DFT results

## PdNi(11-20) surface [P-6m2], film thickness 8.0 Å
r2SCAN results
theoretical E_gap: 0.00 eV

## TaNbWS6 [Cm], isolated sheet, 2-layer
optB88-vdW results
theoretical E_gap: 0.00 eV